First-principles data

Crystal	Space group	System	Functional	Remark	Result
TaI2Cl2	Immm	S substituting for Cl	HSE06	-	trap level Et − Ev (+1/0) 0.41 eV; trap depth Ec − Et (+1/0) 1.59 eV; trap level Et − Ev (0/−1) 1.17 eV; trap depth Ec − Et (0/−1) 0.83 eV
Cd2P6O17	P21/c	C substituting for O, site 2a at 0 0 0	DD-RSH-CAM	By its imaginary polar vibration the perfect crystal would distort at 0 K, and these numbers are for the undistorted form	trap level Et − Ev (+2/+1) 3.01 eV; trap depth Ec − Et (+2/+1) 6.55 eV; trap level Et − Ev (+1/0) 3.26 eV; trap depth Ec − Et (+1/0) 6.30 eV; trap level Et − Ev (0/−1) 6.00 eV; trap depth Ec − Et (0/−1) 3.56 eV
SbAsSe3	Pnma	Co substituting for As	r2SCAN+rVV10 with HSE06 band edges	further charges may be stable	trap level Et − Ev (0/−1) 0.63 eV; trap depth Ec − Et (0/−1) 0.30 eV
LaRhO3	Pnma	O vacancy, site 8d at 0.2 0.55 0.7	r2SCAN with HSE06 band edges	further charges may be stable	trap level Et − Ev (0/−1) 1.44 eV; trap depth Ec − Et (0/−1) 0.69 eV
RbYO2	R-3m	Zr on Y's site	DD-RSH-CAM	further charges may be stable	trap level Et − Ev (+1/0) 6.26 eV; trap depth Ec − Et (+1/0) 0.55 eV
PrOBr	P4/nmm	Br-site vacancy	DD-RSH-CAM	4f levels left out	trap level Et − Ev (+1/0) 4.93 eV; trap depth Ec − Et (+1/0) 1.49 eV; trap level Et − Ev (0/−1) 5.45 eV; trap depth Ec − Et (0/−1) 0.97 eV
Cd3SiO5	P4/nmm	As on Si's site	r2SCAN with HSE06 band edges	-	trap level Et − Ev (+1/0) 2.50 eV; trap depth Ec − Et (+1/0) 0.02 eV
AgLaCaTe3	P21/m	Te-site vacancy, site 2e at 0.75 0.25 1.0	DD-RSH-CAM	further charges may be stable	trap level Et − Ev (+2/+1) 0.68 eV; trap depth Ec − Et (+2/+1) 0.69 eV; trap level Et − Ev (+1/0) 0.78 eV; trap depth Ec − Et (+1/0) 0.60 eV
ordered Ga0.75Al0.25N	Cm	N-site vacancy, site 2a at 0.44 0 0.77	r2SCAN with HSE06 band edges	-	trap level Et − Ev (+3/+2) 0.35 eV; trap depth Ec − Et (+3/+2) 3.38 eV; trap level Et − Ev (+2/+1) 0.42 eV; trap depth Ec − Et (+2/+1) 3.31 eV; trap level Et − Ev (+1/0) 3.12 eV; trap depth Ec − Et (+1/0) 0.61 eV
monoclinic HfO2	P21/c	Mg-Sn pair (Mg_Hf–Sn_Hf)	HSE06	the host may rearrange around Mg_Hf–Sn_Hf(+2); the host may rearrange around Mg_Hf–Sn_Hf(+1); a lower state of Mg_Hf–Sn_Hf(+1) may be missing	trap level Et − Ev (+2/+1) 0.16 eV; trap depth Ec − Et (+2/+1) 5.53 eV
GaAs	-	Se-Sn pair (Se_As–Sn_Ga)	HSE06	-	trap level Et − Ev (+2/0) 1.04 eV; trap depth Ec − Et (+2/0) 0.31 eV
Ga2TeSe4	I4/m	F on Se's site	HSE06	-	trap level Et − Ev (+1/−1) 1.31 eV; trap depth Ec − Et (+1/−1) 0.89 eV
alpha-quartz SiO2	P3221	oxygen divacancy (V_O–V_O)	r²SCAN	v_O–v_O(+2) may not be converged	trap level Et − Ev (+2/0) 1.99 eV
wurtzite AlN	P63mc	Ge on Al's site next to Zr on Al's site	HSE06	the host may rearrange around Ge_Al–Zr_Al(-2)	trap level Et − Ev (−1/−2) 5.27 eV; trap depth Ec − Et (−1/−2) 0.33 eV
tetragonal rutile SnO2	-	Sb-vacancy pair (Sb_Sn–V_O)	PBE0	-	trap level Et − Ev (+3/+1) 2.00 eV
MgCaSi	Pnma	interstitial Ca	r2SCAN with HSE06 band edges	further charges may be stable	trap level Et − Ev (+2/+1) 0.24 eV; trap depth Ec − Et (+2/+1) 0.05 eV; trap level Et − Ev (+1/0) 0.28 eV; trap depth Ec − Et (+1/0) 0.01 eV
TlVO9S2	P212121	interstitial Tl	r2SCAN with HSE06 band edges	further charges may be stable	trap level Et − Ev (+1/0) 1.88 eV; trap depth Ec − Et (+1/0) 0.83 eV
ordered CuAlTe1.5S0.5	C2	Si substituting for Al	HSE06	-	trap level Et − Ev (+1/0) 1.36 eV; trap depth Ec − Et (+1/0) 0.70 eV; trap level Et − Ev (0/−1) 1.45 eV; trap depth Ec − Et (0/−1) 0.61 eV
IrPTe	Pbca	Se substituting for P	HSE06	further charges may be stable	trap level Et − Ev (+1/0) 1.39 eV; trap depth Ec − Et (+1/0) 0.13 eV
Ga2Sr3O6	I4/mmm	interstitial O	r2SCAN with HSE06 band edges	further charges may be stable	trap level Et − Ev (−1/−2) 0.86 eV; trap depth Ec − Et (−1/−2) 1.99 eV
Ga2ZnSe4	P-42m	Se on the Ga site	HSE06	-	trap level Et − Ev (+1/0) 0.86 eV; trap depth Ec − Et (+1/0) 1.31 eV; trap level Et − Ev (0/−1) 1.23 eV; trap depth Ec − Et (0/−1) 0.94 eV
α-Si3N4	-	C interstitial	HSE06	-	trap level Et − Ev (0/−2) 3.14 eV; trap depth Ec − Et (0/−2) 3.00 eV
δ-SrSiO3	-	Cl substituting for O, site 2i at 0.13 0.6 0.06	DD-RSH-CAM	-	trap level Et − Ev (+1/−1) 6.75 eV; trap depth Ec − Et (+1/−1) 1.81 eV
ordered AlSb0.25As0.75	P-43m	H interstitial	HSE06	-	trap level Et − Ev (+1/−1) 0.73 eV; trap depth Ec − Et (+1/−1) 0.63 eV